DFT results

At the r2SCAN level, substitutional tin on the gallium site in ordered Ga0.75Al0.25P (space group P-43m, cubic) (alloy with ordered site occupancies) shows a tin Bader net charge at a total defect charge of +1 of 1.08 e.
At the r2SCAN level, substitutional tin on the zinc site in ordered ZnSe0.25S0.75 (space group P-43m, cubic) (alloy with ordered site occupancies) shows a tin Bader net charge at a total defect charge of +2 of 1.57 e, a tin Bader net charge at a total defect charge of +1 of 1.23 e and a tin Bader net charge at a total defect charge of 0 of 1.01 e.